{"formula": "free-standing (100) slab of polar orthorhombic (Pca21) HfO2 with 6 cation layers", "case": "polarization along c, NH3 adsorbed on both sides, 1 per side per 25 Å² surface cell", "xc": "PBEsol on r2SCAN+rVV10 geometries", "remark": "not checked against measurements", "surface energy (mean of both faces, relative to the crystal and free NH3 at 0 K) [J/m²]": 0.83, "energy relative to the bulk monoclinic (P21/c) phase and free NH3 at 0 K [meV per cation]": 277.1, "energy of the crystal that it was cut from relative to the bulk monoclinic (P21/c) phase [meV per cation]": 60.0, "energy change from the bare film (per NH3 taken up, negative if favorable) [eV]": -1.272}
{"formula": "free-standing (101) slab of polar orthorhombic (Pca21) ZrO2 with 8 cation layers", "case": "polarization along c, 1 Cl⁻ adsorbed on the positive surface and 1 H⁺ on the negative surface per 37 Å² cell", "xc": "HSE06 on r2SCAN+rVV10 geometries", "remark": "not checked against measurements", "surface energy (mean of both faces, relative to the crystal and free HCl at 0 K) [J/m²]": 1.05, "energy relative to the bulk monoclinic (P21/c) phase and free HCl at 0 K [meV per cation]": 365.3, "energy of the crystal that it was cut from relative to the bulk monoclinic (P21/c) phase [meV per cation]": 62.7, "energy change from the bare film (per pair of charges put on the faces, taking up HCl, negative if favorable) [eV]": -3.388}